Computed values

PBEsol gives sulfur-site phosphorus (PS) (site 3 of 4) in trigonal Mg$_{3}$Zn$_{3}$S$_{4}$Se$_{2}$ in #156 (6.25% P doping) (remark: doubtful: the moment doesn't fit the electron count, so bands are partly filled on this k-mesh) a net spin moment of the cell of 0.503 μB and a largest spin moment on one atom of 0.138 μB.
LDA gives copper-site nickel (NiCu) (site 2 of 2) in monoclinic Cu$_{2}$SnS$_{3}$ (substitution level 1/12) (remark: doubtful) a net spin moment of the cell of 0.000 μB and a largest spin moment on one atom of 0.000 μB.
HSE12 gives Si substituting for As in Sr2Cr3As2O2 in C2 (1 in 8) a net spin moment of the cell of 12.05 μB and a largest spin moment on one atom of 3.597 μB.
r²SCAN+D3(BJ) predicts that oxygen-site chlorine (ClO) in cubic Ba$_{2}$RuInO$_{6}$ in #225 (substitution level 1/18) (remark: not the ground state) has a net spin moment of the cell of 8 μB and a largest spin moment on one atom of 1.732 μB.
PBEsol gives palladium-site manganese (MnPd) in orthorhombic ZrPdSi in #62 (substitution level 1/8) (remark: doubtful: the moment doesn't fit the electron count, so bands are partly filled on this k-mesh) a net spin moment of the cell of 2.796 μB and a largest spin moment on one atom of 2.369 μB.
r²SCAN+rVV10 gives zinc-site copper (CuZn) (6-fold site) in orthorhombic MgZn$_{3}$Sn$_{2}$O$_{8}$ in #44 (substitution level 1/6) a net spin moment of the cell of 1 μB and a largest spin moment on one atom of 0.691 μB.
DD-r²SCANH gives silver-site nickel (NiAg) in trigonal LaAgCdP$_{2}$ in #156 (substitution level 1/9) a net spin moment of the cell of 1 μB and a largest spin moment on one atom of 0.709 μB.
HSE06 predicts that nickel-site zinc (ZnNi) in cubic Rh$_{3}$Ni in #221 (substitution level 1/8) (remark: doubtful) has a net spin moment of the cell of 24.07 μB.
optB88-vdW predicts that Re substituting for Ta in wolframite-type GaTaO4 in P2/c (1 in 4) has a net spin moment of the cell of 2.001 μB and a largest spin moment on one atom of 1.458 μB.
r²SCAN predicts that Ir substituting for Ge (site 1 of 2) in GeS2 in Fdd2 (16.7% Ir) has a net spin moment of the cell of 1 μB and a largest spin moment on one atom of 0.388 μB.
r²SCAN+rVV10 gives niobium-site sodium (NaNb) in ilmenite-type LiNbO$_{3}$ in #148 (substitution level 1/8) a net spin moment of the cell of 4 μB and a largest spin moment on one atom of 0.823 μB.
r²SCAN+D3(BJ)-ATM gives zinc-site gold (AuZn) (site 2 of 4) in trigonal HgZn$_{2}$SeTe$_{2}$ in #156 (substitution level 1/12) (remark: doubtful: the moment doesn't fit the electron count, so bands are partly filled on this k-mesh) a net spin moment of the cell of 0.554 μB and a largest spin moment on one atom of 0.046 μB.
HSE06 gives Ru substituting for Zn in Ba2ZnO3 in C2/c (1 in 4) (remark: doubtful: a missing or small moment may come from starting with too little spin, or none) a net spin moment of the cell of 2 μB and a largest spin moment on one atom of 1.252 μB.
PBEsol gives tellurium-site antimony (SbTe) in orthorhombic Cd$_{7}$S$_{3}$Se$_{2}$Te$_{2}$ in #44 (substitution level 1/4) (remark: doubtful) a net spin moment of the cell of 0.093 μB and a largest spin moment on one atom of 0.022 μB.
r²SCAN+D3(BJ)-ATM predicts that carbon-site boron (BC) (6-fold site) in orthorhombic CsC in #62 (substitution level 1/16) has a net spin moment of the cell of 1 μB and a largest spin moment on one atom of 0.172 μB.
r²SCAN gives a neutral platinum-on-cobalt antisite (PtCo) in rhombohedral TiCoPtAl in #160 (32-site supercell) (remark: doubtful: the moment doesn't fit the electron count, so bands are partly filled on this k-mesh) a net spin moment of the cell of 0.596 μB and a largest spin moment on one atom of 1.669 μB.
r²SCAN predicts that a neutral sodium vacancy defect (VNa) in tetragonal Rb$_{5}$NaO$_{2}$Te in #123 (36-site supercell) has a net spin moment of the cell of 1 μB and a largest spin moment on one atom of 0.369 μB.
DD-r²SCANH predicts that a neutral gallium vacancy defect (VGa) in orthorhombic BaGa$_{2}$B$_{2}$O$_{7}$ in #63 (24-site supercell) has a net spin moment of the cell of 3 μB and a largest spin moment on one atom of 0.770 μB.
AM05 predicts that rubidium-site barium (BaRb) (site 2 of 2) in rhombohedral Rb$_{4}$KH$_{5}$ in #166 (substitution level 1/12) (remark: doubtful) has a net spin moment of the cell of 0.967 μB.
r²SCAN gives neutral interstitial fluorine (F$_\text{i}$) in monoclinic K$_{3}$GeSe$_{3}$ in #12 (28-site supercell) a net spin moment of the cell of 1 μB and a largest spin moment on one atom of 0.244 μB.
PBEsol gives yttrium-site barium (BaY) in orthorhombic YScO$_{3}$ in #74 (25% Ba doping) (remark: doubtful: the moment doesn't fit the electron count, so bands are partly filled on this k-mesh) a net spin moment of the cell of 0.861 μB and a largest spin moment on one atom of 0.306 μB.
r²SCAN predicts that a neutral nickel-on-aluminum antisite (NiAl) (6-fold site) in inverse spinel NiAl$_{2}$O$_{4}$ in #74 (28-site supercell) has a net spin moment of the cell of 9 μB and a largest spin moment on one atom of 1.538 μB.
SCAN+rVV10 predicts that a neutral P vacancy (site 4 of 7) in Al6BP7 in R3m (56-atom cell) (remark: doubtful) has a net spin moment of the cell of 1 μB.
AM05 gives zinc-site indium (InZn) (site 2 of 2) in monoclinic BeZnTe$_{2}$ in #8 (substitution level 1/8) (remark: doubtful) a net spin moment of the cell of 0.443 μB and a largest spin moment on one atom of 0.093 μB.